crystal, case, functional, remark, result
amorphous SiO2 with 4.1 OH/nm², "band of the rock of CH3 bonded to Si (the highest in wavenumber of 3 such; 2 modes per cell) at the reacting site after the step O-H* + SiMe3(NEt2) → O-SiMe2(NEt2)* + CH4, A_cell = 1.5 nm²", r²SCAN+rVV10, "such values missed their lab check in r2SCAN+rVV10; one small patch, and a learned potential made the glass; the product may have lower forms", intensity-weighted harmonic frequency ΣI_iω_i/ΣI_i 837 cm^-1
clean Mo(110), "band of the rock of CH2 bonded to C and Zn (one mode per cell) at the reacting site after the step ZnEt2 → ZnEt* + Et*, A_cell = 1.1 nm²", r²SCAN+rVV10, such values missed their lab check in r2SCAN+rVV10; the product may have lower forms, harmonic vibrational frequency 581 cm^-1; harmonic vibrational frequency upon H-to-D isotopic substitution 438 cm^-1
(10-10) face of beta-Si3N4 carrying 4.5 NH2 sites and 4.5 NH sites per nm², "band of the symmetric C-H stretch of CH3 bonded to N (the higher in wavenumber of 2 such; 3 modes per cell) at the reacting site after the step N-H* + Hf(NMe2)4 → N-Hf(NMe2)3* + HNMe2, A_cell = 1.3 nm²", rev-vdW-DF2, such values missed their lab check in r2SCAN+rVV10; the product may have lower forms, intensity-weighted harmonic frequency ΣI_iω_i/ΣI_i 2837 cm^-1
"OH/H-terminated Si(100)-(2×1) (one of each per dimer, all OH on the same side of the dimer row)", "band of the Mo-O stretch of O bonded to Mo and Si (mixed with the Si-O stretch of O bonded to Mo and Si; one mode per cell) at the reacting site before the step O-H* + O-MoO2Cl* → (O)2MoO2* + HCl (earlier: MoO2Cl2 binds at O-H and loses Cl as HCl), A_cell = 1.2 nm²", PBEsol, another conformer than in r2SCAN+rVV10, harmonic vibrational frequency 901 cm^-1